Relaxed structures from a DFT study of Cr on Zn's site in MgZnSe2 (P-4m2)

They can include metastable forms and reference structures, such as a clean host or a free molecule. Learned potentials proposed many of the starting structures, and made any amorphous part.

A periodic cell (CrMg12Se24Zn11, net moment 4 μB), relaxed in DD-RSH-CAM:
48
Lattice="-4.0806 -8.1612 -5.8158 4.0806 -8.1612 5.8158 -8.1612 4.0806 5.8158" pbc="T T T"
Zn -2.048 -10.191 -2.883
Zn -6.141 -6.141 -2.924
Se -2.05 -12.244 -1.51
Se -6.138 -8.162 -1.494
Se -6.098 -4.1 -1.52
Se -2.087 -8.2 -1.411
Se -1.989 -4.056 -1.449
Mg -0.011 -12.261 -0.016
Mg -0.005 -8.173 0.023
Mg -8.17 -8.136 0.018
Mg -8.14 -4.063 -0.02
Mg -4.067 -4.086 0.001
Mg -4.133 -8.176 0.054
Se -0.068 -14.328 1.434
Se -8.085 -1.986 1.427
Se -4.092 -10.224 1.529
Se 0.011 -10.233 1.501
Se -8.177 -6.086 1.517
Se -4.094 -6.113 1.521
Se 0.009 -6.123 1.508
Se -4.061 -2.043 1.5
Se 0.008 -2.03 1.524
Zn -6.131 -10.203 2.921
Zn -2.029 -10.214 2.901
Zn -6.136 -6.097 2.918
Zn -2.035 -6.11 2.897
Zn 2.042 -6.123 2.913
Cr -10.186 -2.054 2.908
Zn -6.096 -2.02 2.896
Zn -2.035 -2.041 2.917
Se -6.119 -12.245 4.316
Se -2.018 -8.158 4.278
Se 2.024 -8.178 4.284
Se -6.129 -8.149 4.303
Se -6.14 -4.055 4.314
Se -2.048 -4.08 4.314
Se -6.111 0.011 4.311
Mg 0.003 -8.166 5.811
Mg -4.059 -8.113 5.762
Mg -4.094 -4.061 5.814
Mg -0.004 -4.083 5.815
Mg -8.118 0.011 5.851
Se -4.082 -6.106 7.309
Se -0.02 -6.127 7.312
Se -4.083 -2.025 7.325
Zn -6.115 -6.139 8.715
Zn -2.049 -6.115 8.72
Mg -4.105 -4.121 11.591

A periodic cell (CrMg12Se24Zn11, charge -1, net moment 5 μB), relaxed in DD-RSH-CAM:
48
Lattice="-4.0806 -8.1612 -5.8158 4.0806 -8.1612 5.8158 -8.1612 4.0806 5.8158" pbc="T T T"
Zn -2.029 -10.2 -2.872
Zn -6.148 -6.128 -2.944
Se -2.049 -12.261 -1.515
Se -6.122 -8.157 -1.499
Se -6.126 -4.1 -1.519
Se -2.04 -8.254 -1.435
Se -2.042 -3.991 -1.446
Mg -0.018 -12.257 0.011
Mg -4.074 -12.245 0.005
Mg -8.159 -8.154 0.002
Mg -4.068 -8.173 0.001
Mg -0.009 -8.178 -0.006
Mg -8.149 -4.066 0.008
Mg -4.075 -4.063 -0.014
Mg -0.017 -4.062 -0.008
Se -0.113 -14.286 1.445
Se -8.042 -2.034 1.439
Se -4.101 -10.212 1.525
Se 0.006 -10.209 1.509
Se -8.156 -6.121 1.508
Se -4.085 -6.114 1.498
Se 0.008 -6.118 1.483
Se -4.042 -2.03 1.516
Se 0.036 -2.036 1.513
Zn -6.128 -10.205 2.935
Zn -2.035 -10.215 2.905
Zn 2.026 -10.204 2.937
Zn -6.118 -6.111 2.912
Zn -2.03 -6.114 2.882
Zn 2.034 -6.122 2.903
Cr -10.197 -2.046 2.887
Zn -6.096 -2.028 2.883
Zn -2.001 -2.029 2.902
Se -6.134 -12.247 4.331
Se -6.124 -8.153 4.321
Se -2.034 -8.15 4.283
Se 2.027 -8.144 4.297
Se -6.111 -4.069 4.312
Se -2.032 -4.079 4.305
Se -6.119 0.002 4.322
Mg -4.063 -8.168 5.817
Mg -0.004 -8.163 5.811
Mg 4.053 -8.151 5.827
Mg -4.075 -4.078 5.813
Se -4.103 -6.112 7.315
Se -0.06 -6.125 7.321
Se -4.077 -2.038 7.321
Zn -2.082 -6.121 8.736

A periodic cell (CrMg12Se24Zn11, charge +4), relaxed in DD-RSH-CAM with forces of up to 0.10 eV/Å left:
48
Lattice="-4.0806 -8.1612 -5.8158 4.0806 -8.1612 5.8158 -8.1612 4.0806 5.8158" pbc="T T T"
Se -3.853 -6.121 -4.128
Cr -2.054 -6.124 -2.906
Zn -6.375 -6.102 -2.695
Se -2.047 -7.956 -1.714
Se -2.059 -4.309 -1.695
Se -2.039 -12.244 -1.474
Se -6.114 -8.195 -1.545
Se -6.107 -4.021 -1.496
Mg -8.186 -4.158 -0.068
Mg -4.199 -8.129 0.058
Mg -4.193 -4.148 0.105
Se -4.053 -10.182 1.461
Se -0.045 -10.198 1.519
Se -4.04 -6.15 1.549
Se -8.133 -6.101 1.504
Se -4.082 -2.059 1.478
Se -0.049 -2.062 1.489
Se -0.019 -6.135 1.569
Se -8.407 -2.025 1.714
Zn -10.206 -6.392 2.698
Zn -6.12 -10.192 2.799
Zn -2.099 -10.139 2.913
Zn -6.095 -6.157 2.904
Zn -2.078 -2.107 2.92
Zn -2.036 -6.137 2.993
Zn -5.844 -2.049 3.134
Se -6.082 -12.193 4.251
Se -6.114 -8.205 4.266
Se -6.155 -4.125 4.305
Se -2.068 -4.091 4.326
Se -6.129 0.046 4.287
Se -2.042 -8.184 4.366
Se 2.051 -8.136 4.365
Mg -8.112 -8.029 5.72
Mg -4.119 -8.02 5.73
Mg -8.081 3.945 5.708
Mg -0.009 -8.156 5.843
Mg -4.089 -4.081 5.825
Mg -0.031 -4.051 5.798
Mg -4.071 -0.007 5.812
Mg -8.089 -4.037 5.888
Mg -8.056 -0.075 5.882
Se 0.039 -6.094 7.292
Se -4.109 -2.036 7.303
Se -4.061 -6.13 7.358
Zn -6.128 -5.827 8.539
Zn -1.983 -6.077 8.694
Zn -6.095 -2.035 8.731

A periodic cell (CrMg12Se24Zn11, charge +4), relaxed in DD-RSH-CAM:
48
Lattice="-4.0806 -8.1612 -5.8158 4.0806 -8.1612 5.8158 -8.1612 4.0806 5.8158" pbc="T T T"
Zn -6.173 -6.101 -2.839
Cr -2.049 -6.134 -2.809
Se -2.044 -8.233 -1.576
Se -2.047 -4.053 -1.605
Se -2.027 -12.245 -1.481
Se -6.116 -8.193 -1.535
Se -6.142 -4.038 -1.48
Mg -4.075 -12.218 -0.01
Mg -4.12 -8.157 -0.02
Mg -8.173 -4.087 0.009
Mg -4.106 -4.11 -0.01
Se -4.067 -10.179 1.518
Se -0.026 -10.181 1.52
Se -8.14 -6.141 1.488
Se -4.06 -6.147 1.521
Se -0.003 -6.123 1.506
Se -4.109 -2.084 1.512
Se -0.028 -2.075 1.489
Se 0.081 -14.279 1.616
Se -8.256 -2.023 1.611
Zn -6.123 -10.168 2.838
Zn -10.196 -6.269 2.775
Zn -2.051 -10.174 2.908
Zn -6.113 -6.127 2.879
Zn -2.016 -6.124 2.879
Zn 2.027 -6.114 2.914
Zn -2.052 -2.051 2.858
Zn -6.082 -2.054 2.966
Se -6.118 -12.218 4.311
Se -6.127 -8.175 4.306
Se -6.141 -4.106 4.303
Se -2.039 -4.1 4.309
Se -6.109 0.014 4.3
Se -2.051 -8.153 4.36
Se 2.04 -8.132 4.361
Mg -8.136 -8.123 5.813
Mg -4.12 -8.099 5.817
Mg -8.14 -4.075 5.827
Mg -4.09 -4.082 5.787
Mg -8.13 -0.026 5.794
Mg -4.058 -0.023 5.795
Mg -8.138 4.057 5.815
Mg 0.001 -8.152 5.851
Se 0.035 -6.091 7.337
Se -4.101 -2.07 7.346
Se -4.06 -6.092 7.354
Zn -6.129 -5.964 8.641
Zn -2.006 -6.102 8.695

A periodic cell (CrMg12Se24Zn11, charge -2), relaxed in DD-RSH-CAM:
48
Lattice="-4.0806 -8.1612 -5.8158 4.0806 -8.1612 5.8158 -8.1612 4.0806 5.8158" pbc="T T T"
Zn -6.15 -6.116 -2.887
Cr -2.195 -6.149 -2.929
Se -2.033 -12.235 -1.505
Se -6.13 -8.178 -1.517
Se -2.042 -8.156 -1.481
Se -6.138 -4.072 -1.489
Se -2.042 -4.109 -1.54
Mg -8.156 -8.154 0.004
Mg -0.004 -8.156 0.013
Mg -4.085 -8.125 -0.008
Mg -12.191 -4.097 -0.001
Mg -4.057 -4.109 -0.02
Mg -0.027 -4.058 0.002
Mg -8.178 -4.046 0.028
Se -0.112 -14.27 1.437
Se -4.071 -10.192 1.474
Se 0.029 -10.197 1.518
Se -8.136 -6.112 1.507
Se -4.075 -6.113 1.536
Se 0.035 -6.107 1.507
Se -4.073 -2.061 1.48
Se 0.039 -2.033 1.519
Se -8.218 -2.042 1.558
Zn -6.097 -10.197 2.886
Zn -2.034 -10.207 2.899
Zn -10.174 -6.083 2.928
Zn -6.115 -6.096 2.921
Zn -2.011 -6.117 2.9
Zn -2.028 -2.062 2.877
Zn -6.131 -2.016 2.856
Zn 2.054 -10.208 2.951
Se -6.1 -12.247 4.271
Se -6.096 -8.162 4.303
Se -2.032 -8.161 4.299
Se 2.059 -8.15 4.332
Se -2.034 -4.09 4.321
Se -6.123 -4.05 4.313
Se -6.129 -0.002 4.323
Mg -4.058 -8.207 5.832
Mg 0 -8.165 5.819
Mg -8.144 -8.134 5.802
Mg -4.08 -4.082 5.816
Mg 0.007 -4.1 5.819
Se -4.097 -6.135 7.307
Se -0.034 -6.133 7.338
Se -4.074 -2.038 7.327
Zn -2.075 -6.147 8.723
Zn -6.104 -2.037 8.745

A periodic cell (CrMg12Se24Zn11, charge -2, net moment 6 μB), relaxed in DD-RSH-CAM:
48
Lattice="-4.0806 -8.1612 -5.8158 4.0806 -8.1612 5.8158 -8.1612 4.0806 5.8158" pbc="T T T"
Zn -2.032 -10.193 -2.883
Zn -6.161 -6.126 -2.932
Cr -2.104 -6.13 -2.918
Se -2.042 -12.254 -1.516
Se -6.126 -8.155 -1.497
Se -6.126 -4.102 -1.512
Se -2.029 -8.262 -1.423
Se -2.031 -3.982 -1.434
Mg -4.072 -12.24 -0.002
Mg -8.165 -8.152 0
Mg -4.072 -8.17 -0.006
Mg -8.153 -4.067 0.008
Mg -4.075 -4.071 -0.015
Mg -0.002 -4.061 0.002
Se -0.146 -14.278 1.417
Se -4.083 -10.208 1.513
Se 0.02 -10.209 1.511
Se -8.164 -6.12 1.505
Se -4.078 -6.118 1.489
Se 0.011 -6.114 1.492
Se -8.079 -2.042 1.455
Se -4.059 -2.038 1.508
Se 0.022 -2.028 1.517
Zn -6.111 -10.203 2.927
Zn -2.027 -10.213 2.911
Zn 2.04 -10.204 2.933
Zn -6.114 -6.112 2.91
Zn -2.033 -6.117 2.898
Zn -6.118 -2.032 2.886
Zn -2.023 -2.034 2.91
Se -6.121 -12.248 4.323
Se -6.109 -8.154 4.317
Se -2.035 -8.155 4.301
Se 2.038 -8.146 4.299
Se -6.11 -4.068 4.31
Se -2.037 -4.077 4.318
Se -6.122 -0.003 4.318
Mg -8.161 -8.16 5.811
Mg -4.066 -8.179 5.823
Mg 0.003 -8.171 5.808
Mg 4.075 -8.156 5.817
Mg -8.152 -4.089 5.819
Mg -4.08 -4.078 5.816
Se -4.098 -6.118 7.311
Se -0.057 -6.125 7.302
Se -4.069 -2.035 7.316
Zn -2.073 -6.125 8.735
Zn -6.114 -2.038 8.715

A periodic cell (CrMg12Se24Zn11, charge +4, net moment 4 μB), relaxed in DD-RSH-CAM:
48
Lattice="-4.0806 -8.1612 -5.8158 4.0806 -8.1612 5.8158 -8.1612 4.0806 5.8158" pbc="T T T"
Zn -6.163 -6.111 -2.838
Cr -2.048 -6.129 -2.812
Se -2.042 -8.23 -1.593
Se -2.046 -4.04 -1.588
Se -2.024 -12.252 -1.475
Se -6.107 -8.201 -1.525
Se -6.141 -4.04 -1.483
Mg -4.073 -12.228 -0.005
Mg -4.103 -8.163 -0.008
Mg -12.226 -4.097 0.013
Mg -8.177 -4.073 0.015
Mg -4.108 -4.1 -0.004
Se -4.068 -10.184 1.515
Se -0.024 -10.183 1.512
Se -8.144 -6.145 1.491
Se -4.068 -6.136 1.51
Se 0.005 -6.134 1.514
Se -4.117 -2.07 1.515
Se -0.03 -2.079 1.489
Se 0.077 -14.274 1.616
Se -8.257 -2.016 1.602
Zn -10.201 -6.285 2.772
Zn -6.106 -10.152 2.854
Zn -2.05 -10.183 2.894
Zn -6.112 -6.13 2.88
Zn -2.028 -6.133 2.86
Zn 2.025 -6.127 2.924
Zn -2.065 -2.054 2.852
Zn -6.107 -2.041 2.952
Se -6.125 -12.225 4.315
Se -6.119 -8.161 4.318
Se -6.136 -4.091 4.296
Se -2.034 -4.105 4.308
Se -6.107 0.019 4.308
Se -2.057 -8.151 4.355
Se 2.042 -8.15 4.365
Mg -8.135 -8.133 5.817
Mg -4.114 -8.107 5.834
Mg -0.006 -8.15 5.837
Mg -8.139 -4.075 5.814
Mg -4.09 -4.071 5.777
Mg -8.134 -0.035 5.804
Mg -4.05 -0.019 5.79
Se -4.062 -6.079 7.347
Se 0.04 -6.103 7.342
Se -4.093 -2.069 7.369
Zn -6.129 -5.965 8.619
Zn -2.011 -6.092 8.684

A periodic cell (CrMg12Se24Zn11, charge -2, net moment 6 μB), relaxed in DD-RSH-CAM:
48
Lattice="-4.0806 -8.1612 -5.8158 4.0806 -8.1612 5.8158 -8.1612 4.0806 5.8158" pbc="T T T"
Zn -2.029 -10.206 -2.875
Zn -6.17 -6.126 -2.924
Se -2.047 -12.261 -1.505
Se -6.134 -8.156 -1.489
Se -6.135 -4.097 -1.509
Se -2.041 -3.999 -1.455
Se -2.033 -8.246 -1.445
Mg -0.003 -12.254 0.008
Mg -4.079 -12.241 0.003
Mg -8.166 -8.158 0.011
Mg -4.068 -8.169 -0.013
Mg -8.155 -4.075 0.015
Mg -4.077 -4.066 -0.024
Mg -0.01 -4.068 -0.014
Mg -0.024 0.003 0.008
Se -0.146 -14.286 1.433
Se -8.019 -2.036 1.433
Se -4.09 -10.206 1.505
Se -0.002 -10.201 1.502
Se -8.156 -6.127 1.513
Se -4.079 -6.115 1.48
Se 0.003 -6.121 1.487
Se -4.03 -2.032 1.495
Se 0.025 -2.045 1.511
Cr -10.204 -2.046 2.834
Zn -6.114 -10.202 2.935
Zn -2.042 -10.21 2.916
Zn 2.015 -10.198 2.934
Zn -6.103 -6.117 2.915
Zn -2.039 -6.116 2.893
Zn -6.071 -2.034 2.895
Zn -2.007 -2.031 2.922
Se -6.13 -12.239 4.336
Se -6.115 -8.156 4.326
Se -2.042 -8.149 4.299
Se 2.02 -8.144 4.307
Se -6.095 -4.073 4.312
Se -2.035 -4.081 4.318
Se -6.111 -0.002 4.321
Mg -4.069 -8.161 5.827
Mg -0.016 -8.158 5.812
Mg -8.154 -4.092 5.798
Mg -4.074 -4.078 5.82
Se -4.106 -6.107 7.324
Se -0.063 -6.12 7.313
Se -4.074 -2.04 7.325
Zn -6.127 -2.04 8.71
Zn -2.081 -6.116 8.753

A periodic cell (CrMg12Se24Zn11, net moment 4 μB), relaxed in HSE06:
48
Lattice="-4.0806 -8.1612 -5.8158 4.0806 -8.1612 5.8158 -8.1612 4.0806 5.8158" pbc="T T T"
Zn -6.135 -6.12 -2.936
Cr -2.054 -6.131 -2.906
Se -6.11 -4.09 -1.551
Se -2.074 -12.227 -1.548
Se -6.118 -8.146 -1.519
Se -2.083 -4.081 -1.463
Se -1.989 -8.178 -1.446
Mg -4.075 -8.16 0.01
Mg -8.152 -4.107 -0.041
Mg -4.118 -4.067 0.036
Mg -0.002 -4.066 0.004
Se -0.054 -14.233 1.454
Se -4.088 -10.209 1.518
Se 0.009 -10.22 1.542
Se -8.155 -6.124 1.515
Se -4.085 -6.12 1.528
Se 0.006 -6.097 1.529
Se -8.106 -2.083 1.469
Se -4.059 -2.019 1.541
Se 0.016 -2.021 1.517
Zn -6.121 -10.211 2.911
Zn -2.046 -10.191 2.907
Zn 2.043 -10.22 2.924
Zn -10.194 -6.096 2.905
Zn -6.121 -6.128 2.917
Zn -2.041 -6.102 2.906
Zn -6.107 -2.04 2.905
Zn -2.013 -2.025 2.913
Se -6.132 -12.254 4.287
Se -6.115 -8.169 4.296
Se 2.03 -8.166 4.29
Se -2.026 -8.147 4.283
Se -6.106 -4.078 4.296
Se -2.033 -4.066 4.296
Se -6.125 -0.003 4.304
Mg -4.064 -8.182 5.806
Mg 0 -8.162 5.814
Mg -8.186 -8.126 5.766
Mg 4.071 -8.148 5.804
Mg -4.069 -4.088 5.82
Mg -0.006 -4.082 5.82
Mg -4.082 -0.005 5.816
Mg -8.109 -4.083 5.864
Se -4.097 -6.14 7.33
Se -0.026 -6.124 7.336
Se -4.074 -2.043 7.33
Zn -2.064 -6.135 8.721
Zn -6.114 -2.042 8.718

A periodic cell (CrMg12Se24Zn11, net moment 4 μB), relaxed in DD-RSH-CAM:
48
Lattice="-4.0806 -8.1612 -5.8158 4.0806 -8.1612 5.8158 -8.1612 4.0806 5.8158" pbc="T T T"
Zn -6.136 -6.117 -2.933
Cr -2.048 -6.125 -2.902
Se -2.062 -12.23 -1.527
Se -6.107 -8.143 -1.506
Se -6.109 -4.087 -1.529
Se -1.996 -8.194 -1.43
Se -2.073 -4.057 -1.43
Mg -4.075 -8.162 0.018
Mg -8.15 -4.118 -0.043
Mg -4.121 -4.063 0.041
Mg 0.002 -4.059 0.022
Se -0.063 -14.242 1.431
Se -8.093 -2.083 1.439
Se -4.083 -10.208 1.513
Se 0.008 -10.216 1.518
Se -8.157 -6.129 1.503
Se -4.081 -6.118 1.516
Se 0.005 -6.107 1.509
Se -4.066 -2.017 1.524
Se 0.011 -2.005 1.512
Zn -6.124 -10.21 2.908
Zn -2.039 -10.198 2.905
Zn 2.035 -10.218 2.924
Zn -10.192 -6.104 2.909
Zn -6.12 -6.123 2.912
Zn -2.037 -6.107 2.906
Zn -6.11 -2.045 2.908
Zn -2.023 -2.025 2.917
Se -6.13 -12.253 4.3
Se -6.118 -8.166 4.302
Se -2.034 -8.154 4.294
Se 2.032 -8.162 4.295
Se -6.11 -4.083 4.313
Se -2.039 -4.072 4.31
Se -6.134 -0.005 4.314
Mg -4.07 -8.177 5.8
Mg -0.001 -8.161 5.807
Mg -8.179 -8.125 5.771
Mg -4.073 -4.091 5.822
Mg -0.002 -4.082 5.818
Mg -4.08 -0.006 5.809
Mg -8.113 -4.084 5.86
Se -4.098 -6.142 7.322
Se -0.023 -6.125 7.315
Se -4.08 -2.044 7.318
Zn -2.058 -6.134 8.719
Zn -6.118 -2.036 8.72
Mg -4.093 -4.066 11.611
